Calculated properties

Calculations on Pb<sub>Ga</sub> in Cu<sub>2</sub>Ga<sub>2</sub>S<sub>3</sub>Te in C2, #5 (1 in 8) with DFT-LDA (remark: doubtful) yield a net magnetic moment of the simulation cell (spin only) of 0.485 μB and a largest atomic spin magnetic moment of 0.055 μB.
With DFT (PBEsol), we obtain for neutral B<sub>i</sub> in Fe<sub>6</sub>AlSn intermetallic in P4/mmm, #123 (32-atom cell) an electronic density of states near the Fermi level (within about 0.4 eV) of 0.849 states/eV per atom, a spin polarisation near the Fermi level of -22.51 %, a net magnetic moment of the simulation cell (spin only) of 44.89 μB and a largest atomic spin magnetic moment of 2.604 μB.
Calculations on the (010) facet of cotunnite-type EuCl<sub>2</sub> (8.8 Å film) with PBEsol+SOC yield a magnetization M of 2.32 μB per atom.
Calculations on a (100) slab of Sc<sub>5</sub>SbSe<sub>5</sub> (about 12 Å thick (on the ordered crystal's own axes), with In for the outermost Sc) with HSE06 hybrid DFT (remark: doubtful: this k-mesh is coarse for a metal) yield a WF of 5.27 eV.
Calculations on a neutral Ga vacancy in SrAg8Ga4 in C2/m (26-atom cell, from the pure elements) with HSE06 hybrid DFT (remark: doubtful: it includes the strain energy of another functional's geometry) yield a formation energy E<sub>f</sub> of 0.83 eV.
Calculations on the palladium platinum silicide PdPtSi in P4/nmm, #129 with r2SCAN meta-GGA yield an average volume per atom of 15.1 Å³ per atom.
Calculations on BaPt2Zn2 in I4/mmm with DFT (PBEsol) yield an elastic stiffness c33 of 132.1 GPa, an elastic stiffness c44 of 34.53 GPa, a Poisson's ratio from the Hill-averaged bulk and shear moduli of 0.372, a polycrystalline P-wave velocity of 3.463 km/s, a transverse sound velocity v<sub>t</sub> of the polycrystalline aggregate of 1.561 km/s and an elastic-constant Debye temperature T<sub>D</sub> of 192.0 K.
Calculations on IrRuCo<sub>2</sub>Ni<sub>4</sub>Al<sub>8</sub> in Fmm2, #42 with DFT (PBEsol) yield a density of 7.402 g/cm^3, an average nearest-neighbour interatomic distance of 2.471 Å, an a-axis length of 5.835 Å, a b-axis lattice constant of 8.144 Å, a lattice constant c of 16.27 Å and a mean Ru–neighbor distance (8 nearest neighbors) of 2.519 Å.
Calculations on the (110) facet of Cs<sub>2</sub>TaBr<sub>2</sub>I<sub>4</sub> in C2/m, #12 (12.9 Å film) with HSE06 hybrid DFT (remark: doubtful: it includes the strain energy of another functional's geometry) yield a surface energy per unit area of 0.04 J/m2.
With HSE06 hybrid DFT, we obtain for the calcium manganese nitride Ca<sub>3</sub>MnN<sub>3</sub> in Cmcm, #63 a calculated maximum bandgap in the neighbourhood of the Fermi energy of 1.524 eV, a calculated energy gap between occupied and unoccupied states of 1.524 eV and a largest atomic spin magnetic moment of 1.857 μB.
With HSE06 hybrid DFT, we obtain for a vanadium-for-hafnium substitution in tetragonal HfO<sub>2</sub> (1 in 16) an a-axis length of 3.571 Å, a lattice constant c of 5.228 Å, an average distance from the dopant site to its 4 nearest neighbors of 1.813 Å and a change in average atomic volume of 0.537 %.
Calculations on the (100) facet of lanthanum rhodium phosphide LaRh<sub>2</sub>P<sub>2</sub> in I4/mmm, #139 (6.2 Å film) with r²SCAN+SOC yield a WF of 4.07 eV.
Calculations on CaYAuSn in F-43m with PET-MAD-S 1.6 (machine-learned potential) yield a formation energy per atom of -0.84 eV/atom.
With r2SCAN meta-GGA, we obtain for Al substituting for Ga (next to 1 Ga and 3 Se) in a sheet of Ga3TeSeS (1 in 18) (remark: doubtful) a conduction band minimum below the vacuum level of 3.61 eV.
With evGW0@PBEsol, we obtain for chalcopyrite MgSiN<sub>2</sub> a calculated band gap of 4.96 eV. In the lab, MgSiN2 (Pna21) shows a band gap of 5.6 eV (X-ray emission and absorption).
Calculations on the (010) facet of Ag<sub>2</sub>AsSe<sub>3</sub> in Imm2, #44 (18.0 Å film) with PET-MAD-S 1.6 (machine-learned potential) yield a surface energy per unit area of 0.19 J/m2.
Calculations on Cd<sub>In</sub> in Zr<sub>2</sub>Pd<sub>2</sub>Ag<sub>2</sub>InAl in P-4m2, #115 (1 in 4) with r2SCAN meta-GGA yield an electronic density of states near the Fermi level (within about 0.4 eV) of 0.439 states/eV per atom.
Calculations on the zirconium oxide Zr<sub>2</sub>O in P-3m1, #164 with HSE06 hybrid DFT yield a calculated band gap of 0.00 eV.
Calculations on the (010) facet of yttrium hafnium nitride Y<sub>2</sub>Hf<sub>2</sub>N<sub>3</sub> in C2/m, #12 (5.0 Å film) with r2SCAN meta-GGA yield a WF of 3.04 eV.
Calculations on the (110) surface of Y3Ag2In in P4/mmm (10.2 Å film) with r²SCAN+SOC (remark: doubtful: it includes the strain energy of another functional's geometry) yield a surface energy per unit area of 1.05 J/m2.
With mTASK, we obtain for the (001) facet of Sc<sub>3</sub>Se<sub>2</sub>S<sub>2</sub> in C2/m, #12 (6.4 Å film) an electronic density of states near the Fermi level (within about 0.2 eV) of 0.363 states/eV per atom.
Calculations on a (100) slab of In<sub>8</sub>Al intermetallic (about 10 Å thick, with Pb for the outermost In) with DFT (PBEsol) yield a calculated band gap of 0.00 eV.
Calculations on WNi<sub>2</sub>Ru<sub>2</sub> intermetallic in C2/m, #12 with PET-OMat-S (machine-learned potential) yield a transverse sound velocity v<sub>t</sub> of the polycrystalline aggregate of 2.944 km/s and an elastic-constant Debye temperature T<sub>D</sub> of 416.1 K.
With MS0, we obtain for neutral V<sub>Sr</sub> in barium strontium zinc fluoride BaSr<sub>2</sub>ZnF<sub>8</sub> in P2/m, #10 (36-atom cell, from the pure elements) (remark: doubtful: it includes the strain energy of another functional's geometry) a formation energy E<sub>f</sub> of 12.49 eV.